Simulation summary

With CCSD(T)//ωB97X-D3(BJ), we obtain for the gas-phase dissociative electron attachment e⁻ + RuO2H2 → RuO2H + H⁻ (remark: not checked against measurements; some of this molecule's thresholds have a large triples correction) a 0 K thermochemical limit for the reaction of 2.31 eV. With r²SCAN-D4//ωB97X-D3(BJ), we obtain for the gas-phase dissociative ionization e⁻ + SiH3(OiPr) → SiH3 + OiPr⁺ (rearranged) + 2 e⁻ (remark: not checked against measurements) a 0 K thermochemical limit for the reaction of 10.09 eV. With PBE0-D3(BJ)//ωB97X-D3(BJ), we obtain for the gas-phase ion-pair formation e⁻ + MoCl(NCMe)2 → Mo(NCMe)2⁺ + Cl⁻ + e⁻ (NCMe: acetonitrile) (remark: not checked against measurements) a 0 K thermochemical limit for the reaction of 4.79 eV. Calculations on the gas-phase dissociative ionization e⁻ + c-C4H2F4 → C4H2F3⁺ (SMILES F[C]1C=CC1(F)F) + F + 2 e⁻ (parent molecule: 3,3,4,4-tetrafluorocyclobutene) with ωB97M-V//ωB97X-D3(BJ) yield a 0 K thermochemical limit for the reaction of 12.74 eV. With B2GP-PLYP-D3(BJ)//ωB97X-D3(BJ), we obtain for H atom elimination from PH(SiH3) upon gas-phase electron capture to leave the P(SiH3)⁻ anion (remark: not checked against measurements) a 0 K thermochemical limit for the reaction of 1.62 eV. Calculations on the dissociation of an isolated InH(NH3) molecule into In(NH3) and H⁻ upon capture of a free electron with PBE0-D3(BJ)//ωB97X-D3(BJ) (remark: not checked against measurements) yield a 0 K thermochemical limit for the reaction of 1.87 eV. With PBE0-D3(BJ)//ωB97X-D3(BJ), we obtain for the gas-phase ion-pair formation e⁻ + Ru(cod) → Ru⁻ + cod⁺ + e⁻ (cod: 1,5-cyclooctadiene) (remark: not checked against measurements; an atom's spin-orbit lowering may be too small) a 0 K thermochemical limit for the reaction of 10.56 eV. With r²SCAN-D4//ωB97X-D3(BJ), we obtain for the gas-phase dissociative ionization e⁻ + MnO3 → MnO2⁺ + O + 2 e⁻ (remark: not checked against measurements; the double hybrid and the other functionals disagree; a ground state's spin is unsure) a 0 K thermochemical limit for the reaction of 14.58 eV. With PBE0-D3(BJ)//ωB97X-D3(BJ), we obtain for the gas-phase dissociative ionization e⁻ + Ni(MeCp)(OH) → Ni(MeCp)⁺ + OH + 2 e⁻ (remark: not checked against measurements; a ground state's spin is unsure) a 0 K thermochemical limit for the reaction of 10.64 eV. Calculations on the gas-phase dissociative ionization e⁻ + Sn(OtBu) → Sn⁺ + OtBu + 2 e⁻ with B2GP-PLYP-D3(BJ)//ωB97X-D3(BJ) (remark: not checked against measurements) yield a 0 K thermochemical limit for the reaction of 10.41 eV. Calculations on the gas-phase dissociative ionization e⁻ + HfI4 → HfI3 + I⁺ + 2 e⁻ with ωB97M-V//ωB97X-D3(BJ) (remark: not checked against measurements; includes a large, rough spin-orbit shift) yield a 0 K thermochemical limit for the reaction of 13.90 eV. Calculations on the gas-phase ion-pair formation e⁻ + TaCl4(dmae) → TaCl4⁻ + dmae⁺ (rearranged) + e⁻ (dmae: 2-dimethylaminoethoxo) with B2GP-PLYP-D3(BJ)//ωB97X-D3(BJ) (remark: not checked against measurements; a ground state's spin is unsure) yield a 0 K thermochemical limit for the reaction of 8.29 eV. Calculations on dissociative ionization of gaseous GaF2Br into GaFBr + F⁺ + 2 e⁻ by electron impact with r²SCAN-D4//ωB97X-D3(BJ) (remark: not checked against measurements) yield a 0 K thermochemical limit for the reaction of 22.57 eV. With PBE0-D3(BJ)//ωB97X-D3(BJ), we obtain for the gas-phase dissociative ionization e⁻ + NEtMe → CH3CH2NCH2 + H⁺ + 2 e⁻ (parent molecule: ethylmethylaminyl radical) (remark: not checked against measurements) a 0 K thermochemical limit for the reaction of 15.22 eV. With PBE0-D3(BJ)//ωB97X-D3(BJ), we obtain for the gas-phase dissociative ionization e⁻ + Al(iBu)Cl2 → AlCl2⁺ + iBu + 2 e⁻ (remark: not checked against measurements) a 0 K thermochemical limit for the reaction of 11.21 eV. Calculations on the gas-phase dissociative ionization e⁻ + LaEtCl2 → LaCl2 + C2H5⁺ + 2 e⁻ with CCSD(T)//ωB97X-D3(BJ) (remark: not checked against measurements) yield a 0 K thermochemical limit for the reaction of 10.83 eV. Calculations on the gas-phase dissociative ionization e⁻ + C2F → CF⁺ + C + 2 e⁻ (parent molecule: fluoroethynyl radical) with ωB97M-V//ωB97X-D3(BJ) (remark: not checked against measurements) yield a 0 K thermochemical limit for the reaction of 14.36 eV. With B2GP-PLYP-D3(BJ)//ωB97X-D3(BJ), we obtain for the gas-phase dissociative ionization e⁻ + MeNHNH2 → CH3NHNH + H⁺ + 2 e⁻ (parent molecule: methylhydrazine) (remark: this method's mean absolute error is over its lab check's limit) a 0 K thermochemical limit for the reaction of 16.89 eV. With PBE0-D3(BJ)//ωB97X-D3(BJ), we obtain for the gas-phase dissociative electron attachment e⁻ + CHBr2 → CBr2⁻ + H (remark: not checked against measurements) a 0 K thermochemical limit for the reaction of 1.80 eV. With CCSD(T)//ωB97X-D3(BJ), we obtain for the ionizing electron–GaH(NH2)2 collision in the gas phase that yields the GaH(NH2) cation, a neutral NH2 fragment and 2 free electrons (remark: not checked against measurements) a 0 K thermochemical limit for the reaction of 10.75 eV. With r²SCAN-D4//ωB97X-D3(BJ), we obtain for F⁻ formation from gaseous ReOF by electron-induced ion-pair dissociation, leaving ReO⁺ (remark: not checked against measurements; a ground state's spin is unsure) a 0 K thermochemical limit for the reaction of 11.14 eV. With B2GP-PLYP-D3(BJ)//ωB97X-D3(BJ), we obtain for the gas-phase dissociative electron attachment e⁻ + ZnMe(tBu) → Zn(tBu) + CH3⁻ (remark: not checked against measurements) a 0 K thermochemical limit for the reaction of 2.92 eV. With r²SCAN-D4//ωB97X-D3(BJ), we obtain for Cl atom elimination from SeCl4 upon gas-phase electron capture to leave the SeCl3⁻ anion (remark: not checked against measurements) a 0 K thermochemical limit for the reaction of -1.87 eV. Calculations on the gas-phase dissociative ionization e⁻ + InMe2(StBu) → InMe(StBu) + CH3⁺ + 2 e⁻ with r²SCAN-D4//ωB97X-D3(BJ) (remark: not checked against measurements) yield a 0 K thermochemical limit for the reaction of 12.51 eV.